{"formula": "AlCu2GaO4", "sg": "P-3m1", "case": "+2% uniaxial strain along [0001], other dimensions held", "xc": "PET-MAD-S 1.6+D3(BJ) (machine-learned potential)", "energy relative to the unstrained structure [meV atom⁻¹]": 6.949, "uniaxial stress (tension positive) [GPa]": 10.59}
{"formula": "ordered In0.5Al1.5O3", "sg": "R3", "case": "-0.75% biaxial strain in the (10-10) plane", "xc": "PET-MAD-S 1.6+D3(BJ) (machine-learned potential)", "energy relative to the unstrained structure [meV atom⁻¹]": 1.403, "average in-plane normal stress (+ tensile, − compressive) [GPa]": -3.244}
{"formula": "ZrSnS4", "sg": "P2/m", "case": "+1% uniaxial strain along [001]", "xc": "LDA", "energy relative to the unstrained structure [meV atom⁻¹]": 0.692, "uniaxial stress (tension positive) [GPa]": 1.038}
{"formula": "Rh2Al5", "sg": "P63/mmc", "case": "+1.5% biaxial strain in the (10-10) plane, other dimensions held", "xc": "PET-MAD-S 1.6 (machine-learned potential)", "energy relative to the unstrained structure [meV atom⁻¹]": 6.542, "average in-plane normal stress (+ tensile, − compressive) [GPa]": 4.436}